[r²SCAN] ScZr2N3 (I4/mmm): logarithmic mean energy of the phonons that couple in r2SCAN = 35.0 meV, London penetration depth without defects in r2SCAN = 35 nm, coherence length without defects in r2SCAN = 203 nm, spread of the superconducting gap over the Fermi surface in r2SCAN = 76 %, product of λ and the phonons' mean square energy in r2SCAN = 1016 meV²
[Boltzmann equation in PBEsol] cubic Ba3Ta4O12 (Im-3m, no. 229), temperature: 300 (remark: without scattering by electrons; metallic, and in good metals electrons carry most of the heat; the lattice part leaves out scattering by electrons, so may be too high): mean lattice thermal conductivity at 300 K by the Boltzmann equation in PBEsol = 11.39 W/(m K), lattice thermal conductivity in its worst direction at 300 K by the Boltzmann equation in PBEsol = 11.39 W/(m K), ratio of the best direction's lattice thermal conductivity to the worst's at 300 K by the Boltzmann equation in PBEsol = 1.00
[r²SCAN] tetragonal ScNi4Si2 (P4_2/mnm, no. 136): shear modulus = 71 GPa, Young's modulus = 189 GPa
[r²SCAN] rhombohedral Ti5VFe4 (R-3m, no. 166): bulk modulus = 174 GPa
[Boltzmann equation in r²SCAN+rVV10] Ag2GaTe3 (Cc) (remark: without scattering by electrons; metallic, and in good metals electrons carry most of the heat; the lattice part leaves out scattering by electrons, so may be too high): ratio of the best direction's lattice thermal conductivity to the worst's at 300 K by the Boltzmann equation in r2SCAN = 1.14, lattice thermal conductivity in its worst direction at 300 K by the Boltzmann equation in r2SCAN = 1.48 W/(m K), mean lattice thermal conductivity in r2SCAN with dispersion forces at 300 K = 1.57 W/(m K)
[r²SCAN] monoclinic TiMoS3 (P2_1/m, no. 11): density = 4.70 g/cm³, energy above competing phases = 30 meV/atom, cohesive energy = 5.07 eV/atom, states at Fermi level = 0.35 per eV per atom
[r²SCAN+rVV10] AgCu2TaTe4 (I-4), no spin: volume = 28.1 Å³/atom
[r²SCAN] trigonal K2PdC2 (P-3m1, no. 164): volume = 23.8 Å³/atom